Computed values

HfZrO4 [Pc], Ta on Hf's site next to interstitial H, polar orthorhombic phase, Hf and Zr in alternate (001) planes, charge -2, atom: Ta with 1 H at 1.79 Å and 6 O at 2.07 to 2.27 Å, part of the defect by r²SCAN => Ta Bader charge q (ground state) 2.17 e
clean, distorted cubic TaN(100) surface, surface Ta atom (bonded to H and 5 N; 0.7 Å below the adsorbate-free surface's top heavy atom) beside intact adsorbed SiHMe3, at a coverage of 0.65/nm² by r2SCAN on r2SCAN+rVV10 geometries (remark: the thin slab distorts; the surface is metastable, as it has a lower form; at best metastable, as a reacted form is lower) => ground-state q_Bader(Ta) 1.81 e, Bader charge of Ta with the core hole (hole charge included) 1.31 e
pristine Ta(110), surface Ta atom (bonded to 10 Ta, and to 2 Cl and W of the adsorbate; 0.1 Å above the adsorbate-free surface's top heavy atom) beside the adsorbed product of the step WCl4* → WCl3* + Cl* (earlier: WCl5 dissociates at its bond to Cl), at a coverage of 0.81/nm² by r2SCAN on r2SCAN+rVV10 geometries (remark: the product may have lower forms) => ground-state q_Bader(Ta) 0.32 e, Bader charge of Ta with the core hole (hole charge included) -0.37 e
orthorhombic iridium monosilicide [Pnma], Taᵢ diffusion, c > a > b by r²SCAN => QTAIM charge of Ta in the ground-state configuration 1.68 e, m_Ta, lowest-energy state 0 μ_B, relaxation volume in the lowest-energy state 25.5 Å^3, shortest Ta–Ir interatomic distance in the most stable configuration 2.61 Å, shortest Ta–Si interatomic distance in the most stable configuration 2.65 Å
orthorhombic molybdenum mononitride [Pnma], Ta-for-Mo substitution (Ta_Mo) by r²SCAN => Bader charge on Ta 2.03 e, local magnetic moment on Ta 0 μ_B, defect relaxation volume 1.7 Å^3, minimum Ta-N distance 2.15 Å, minimum Ta-Mo distance 2.66 Å